Computed values

Q: What does SCAN give for ordered Hf0.25Zr0.5Ti0.25Si (Pmm2) (pressure: 9 GPa)?
A: The DOS within ~0.2 eV of E_F is 0.428 states/eV per atom.

Task: estimate the HSE06@PBE result for ordered Mg0.5Zn0.5O (Cm) (uniaxially strained by -2.4% along [010]).
Answer: calculated band-gap energy 3.58 eV
Experimentally, Mg0.5Zn0.5O (alloy) has a band gap of 4.5 eV (film).

Q: What does PBE give for lithium niobate (Amm2) (remark: doubtful: it includes the strain energy of another functional's geometry)?
A: The heat of formation is -2.54 eV/atom.
In the lab, LiNbO3 (R3c) shows a formation enthalpy of -1338 kJ/mol.

Q: What does WC give for NbNi2Ga (P4/mmm)?
A: The DOS within ~0.2 eV of E_F is 0.679 states/eV per atom and the Fermi-surface average of v_F is 4.508 10⁵ m/s.

Q: What does LDA give for carbon (R-3m) (-3% biaxial strain parallel to (0001))?
A: The strain energy is 69.86 meV per atom and the average in-plane normal stress (+ tensile, − compressive) is -43.99 GPa.

Task: estimate the EAM (force field) result for WAl (P-6m2) (remark: doubtful: it relaxed to a cell whose proportions differ from the given one's by over 8%; without LO-TO splitting).
Answer: top zone-centre optical mode 263 1/cm

Q: What does PBEsol give for Sr2ZrSnO6 (I4/m) (-1.6% biaxial strain in the (100) plane)?
A: The strain energy is 7.340 meV per atom and the average in-plane normal stress (+ tensile, − compressive) is -5.345 GPa.

Q: What does LDA give for ordered Sc0.8Al0.2N (R-3m)?
A: The heat of formation is -2.15 eV/atom.

Q: What does revPBE give for Ba2CaOsO6 (Fm-3m) (+1.5% biaxial strain in the (111) plane)?
A: The DOS within ~0.2 eV of E_F is 0.463 states/eV per atom, the spin polarization near the Fermi level is 89.33 %, the highest spin magnetic moment among all atomic sites is 0.841 Bohr magnetons, the strain energy is 3.666 meV per atom and the average in-plane normal stress (+ tensile, − compressive) is 2.489 GPa.

Q: What does r2SCAN give for a 2D slab of FeTaSe4 (uniaxial strain ε_xx = +3.6%, x ∥ shortest lattice vector)?
A: The DOS within ~0.2 eV of E_F is 0.252 states/eV per atom, the strain energy is 11.90 meV per atom and the σ_2D (uniaxial, tensile positive) is 3.176 N/m.

Q: What does SevenNet-0+D3(BJ) (machine-learned potential) give for hafnium germanate (Pc) (remark: without LO-TO splitting)?
A: The top zone-centre optical mode is 763 1/cm.

Task: estimate the EAM (force field) result for CuAl7 (C2/m) (-2.4% biaxial strain parallel to (001)).
Answer: strain energy 14.97 meV per atom and average in-plane normal stress (+ tensile, − compressive) -7.070 GPa